Task: estimate the PBEsol+U+V (U and V by linear response) result for BaTmCuFeO5 (P4mm) (element: Cu) (remark: 4f moments left out).
Answer: maximum atomic moment m_max within PBEsol+U+V 3.65 μB

Task: estimate the PBEsol+U+V (U and V by linear response) result for SrLaFeMoO6 (P21/m) (element: Mo).
Answer: maximum atomic moment m_max within PBEsol+U+V 3.91 μB

Q: What does PBEsol+U+V (U and V by linear response) give for K2CuCo2(SH)S3 (Aem2) (element: Co)?
A: The maximum atomic moment m_max within PBEsol+U+V is 2.43 μB.

Q: What does PBEsol+U+V (U and V by linear response) give for FeV(BO3)2 (R-3) (element: V)?
A: The maximum atomic moment m_max within PBEsol+U+V is 4.02 μB.

Task: estimate the PBEsol+U+V (U and V by linear response) result for La2Tc3O9 (P-3c1) (element: Tc).
Answer: maximum atomic moment m_max within PBEsol+U+V 1.64 μB

Task: estimate the PBEsol+U+V (U and V by linear response) result for molybdenum(III) oxide (Mo2O3) (Pbcn) (element: Mo).
Answer: maximum atomic moment m_max within PBEsol+U+V 1.68 μB

Task: estimate the PBEsol+U+V (U and V by linear response) result for Ba4Sm4Zn2Ni2Mn2Fe2O21 (P-4m2) (element: Ni) (remark: 4f moments left out).
Answer: maximum atomic moment m_max within PBEsol+U+V 3.75 μB

Task: estimate the PBEsol+U+V (U and V by linear response) result for Mg6Ni3Fe2O12 (C2) (element: Fe).
Answer: maximum atomic moment m_max within PBEsol+U+V 3.94 μB